Computed values

crystal, system, theory, remark, result
perovskite SrZrO₃ with 2 Sc substituting for Zr and 1 O vacancy per 8 formula units, "lowest in energy of the configurations tested, no applied stress, space group Pm, referred to pseudocubic axes a ≤ b ≤ c", r2SCAN+rVV10, not checked against measurements; includes local shifts around the defects, mean Zr polar displacement along the a axis 0.000 Å; mean Zr polar displacement along the b axis 0.021 Å; site-averaged Zr polar displacement δc 0.016 Å; ionic polarization calculated from formal charges 2.1 μC/cm²
perovskite BaZrO3 with 1 Sc for Zr and 1 F for O in 8 formula units, "lowest arrangement found, stress-free, space group Pm, pseudocubic axes a ≤ b ≤ c", r2SCAN+rVV10, not checked against measurements; its symmetry isn't settled; includes local shifts around the defects, mean Zr polar displacement along the a axis 0.000 Å; mean Zr polar displacement along the b axis 0.000 Å; site-averaged Zr polar displacement δc 0.025 Å
8-formula-unit perovskite SrZrO₃ cell containing 1 N and 1 F in place of O atoms, "most stable configuration found, fully relaxed, P1 symmetry, pseudocubic a ≤ b ≤ c", DFT-PBEsol, not checked against measurements; includes local shifts around the defects, mean Zr polar displacement along the a axis 0.010 Å; mean Zr polar displacement along the b axis 0.008 Å; site-averaged Zr polar displacement δc 0.001 Å